First-principles data

Calculations on Ag3SbO4 [P-43n] (-2% uniaxial strain along [110]) with HSE12 yield a mean atomic volume of 15.7 Å³ per atom.